Computed values

Zn2TiMoN4 (zinc titanium molybdenum nitride) in #186 by r2SCAN meta-GGA => total magnetic moment per atom 0.00 Bohr magnetons per atom
Ni3IrO6 (nickel iridium oxide) in #146 by r2SCAN+U => total magnetic moment per atom 0.30 Bohr magnetons per atom
ScPmSiO5 in #129 by r2SCAN meta-GGA (remark: 4f moments left out) => total magnetic moment per atom 0.00 Bohr magnetons per atom
Al2TaO5 (aluminum tantalum oxide) in #58 by r2SCAN meta-GGA => total magnetic moment per atom 0.00 Bohr magnetons per atom
ScPd2Ge (scandium palladium germanide) in #225 by r2SCAN meta-GGA => total magnetic moment per atom 0.00 Bohr magnetons per atom
GeO2 in #205 by r2SCAN meta-GGA => total magnetic moment per atom 0.00 Bohr magnetons per atom
α-MgH2 in #136 by r2SCAN meta-GGA => total magnetic moment per atom 0.00 Bohr magnetons per atom
Sc6Hf2H15 (scandium hafnium hydride) in #44 by r2SCAN meta-GGA => total magnetic moment per atom 0.00 Bohr magnetons per atom
ramsdellite MnO2 in #62 by r2SCAN+U => total magnetic moment per atom 0.00 Bohr magnetons per atom
Sc4Ni2In3Si in Pm by r2SCAN meta-GGA => total magnetic moment per atom 0.00 Bohr magnetons per atom
Ir6In2B (iridium indium boride) in #225 by r2SCAN meta-GGA => total magnetic moment per atom 0.00 Bohr magnetons per atom
Ir2SiO7 in #17 by r2SCAN+rVV10 => total magnetic moment per atom 0.00 Bohr magnetons per atom
NiGa2Nb8Te8 (nickel gallium niobium telluride) in #23 by r2SCAN+rVV10 => total magnetic moment per atom 0.00 Bohr magnetons per atom
Ni-Pd-Ag compound Ni2Pd3Ag in #123 by r2SCAN meta-GGA (remark: the magnetic order is undecided) => total magnetic moment per atom 0.00 Bohr magnetons per atom
YCu2Si in Pnma by r2SCAN meta-GGA => total magnetic moment per atom 0.00 Bohr magnetons per atom
ZnCdB2As4 in #121 by r2SCAN+rVV10 => total magnetic moment per atom 0.00 Bohr magnetons per atom